* Pt₆PbCaO₈ (Pm3̄): PBE formation enthalpy -0.77 eV atom⁻¹
* La2Cr7Ni (I41md): PBE formation enthalpy 0.37 eV atom⁻¹
* Al₈Co₄Zr (I4/mmm): PBE formation enthalpy -0.51 eV atom⁻¹
* Ge₂SbInTe₅ (P3m1), P3m1 ordered phase, 10% dissimilar pairs: r2SCAN (remark: doubtful: it includes the strain energy of another functional's geometry) formation enthalpy -0.14 eV atom⁻¹
* MoZrSi (P6̄2m): MACE-MPA-0 (machine-learned potential) formation enthalpy -0.74 eV atom⁻¹
* SnZnN₂ (P3m1): revPBE+D3(BJ) formation enthalpy 0.17 eV atom⁻¹
* MoAg (R-3m): PW91 formation enthalpy 0.51 eV atom⁻¹
* HfSn3O8 (P-4m2): SevenNet-0 (machine-learned potential) formation enthalpy -2.04 eV atom⁻¹
* VInC₂ (R3m): PW91 (remark: doubtful: it includes the strain energy of another functional's geometry) formation enthalpy 0.60 eV atom⁻¹
* CdZn4Te5 (I-4m2): r2SCAN (remark: doubtful: it includes the strain energy of another functional's geometry) formation enthalpy -0.55 eV atom⁻¹
* Si₇C₄Ge₃ (Cm): r2SCAN (remark: doubtful: it includes the strain energy of another functional's geometry) formation enthalpy 0.17 eV atom⁻¹
* Li₄AsF (R3̄m): PBEsol formation enthalpy -1.27 eV atom⁻¹
* Cu3Au-type Cu₃Pd: PBE formation enthalpy -0.10 eV atom⁻¹
* LiAsF₆ (R3̄): PBE (remark: doubtful: it includes the strain energy of another functional's geometry) formation enthalpy -2.30 eV atom⁻¹
* rosiaite-type NiSb₂O₆ (P3̄1m): PBEsol formation enthalpy -1.26 eV atom⁻¹
* Co₆WTa (P6̄m2): r2SCAN formation enthalpy 0.02 eV atom⁻¹